Computed values

When Y5PdIn4 (P4/mmm) is calculated with HISS, the computed band gap is 0.0 eV.

When Ga3Al2B3P8 (P222) is calculated with DD-RSH-CAM, the computed band gap is 1.5 eV.

When the (001) surface of Sc5Rh6Ga (Immm) (13.3 Å film) is calculated with DFT-PBEsol, the WF is 4.1 eV.

We ran DFT-PBEsol on K5LiAs2 (R-3m) and found that its Hill shear modulus is 6.71 GPa, its modulus of elasticity (Hill average) is 17.63 GPa, its elastic stiffness constant C11 is 31.61 GPa, its elastic stiffness constant C12 is 14.23 GPa, its elastic stiffness constant C13 is 3.74 GPa and its elastic stiffness constant C33 is 35.85 GPa.

When a W-for-Sc substitution (W_Sc) in ScZrRh2 (P4/mmm) (site fraction 1/8) is calculated with MACE-MPA-0 (machine-learned potential), the substitution energy E_sub is 3.0 eV.

We ran PBEsol+D3(BJ) on a freestanding sheet of Ga2SeS (Pm) (2 monolayers) and found that its EA is 3.9 eV.

When a Sb-for-Ir substitution (Sb_Ir) in pyrochlore iridate Y2Ir2O7 (site fraction 1/8) is calculated with vdW-DF3-opt1 (remark: doubtful: it includes the strain energy of another functional's geometry), the substitution energy E_sub is -1.6 eV.

We ran DFT-r2SCAN on Sc2Ir6B (Fm-3m) and found that its V/N is 14 A^3/atom.

We ran DFT-HSE06 on neutral Sc on the Zr site (Sc_Zr) (next to 12 Zn and 4 Zr) in ScZr3Zn8 (P3m1) (36-atom supercell, elemental reference states) (remark: doubtful: it includes the strain energy of another functional's geometry) and found that its E_form is -0.1 eV.

We ran N12 on the (1 1 0) surface plane of TiTaW2 (F-43m) (11.2 Å thin film) (remark: doubtful: it includes the strain energy of another functional's geometry) and found that its specific surface energy is 2.8 J/m².

When the (0001) surface plane of CaAu3Zn3 (P63/m) (10.5 Å thin film) is calculated with DFT-r2SCAN, the WF is 3.3 eV.

We ran DD-r²SCANH on neutral Ta on the Li site (Ta_Li) in LiTaIrAl (F-43m) (32-site supercell) (remark: doubtful) and found that its net μ_spin per cell is 2 μ_B.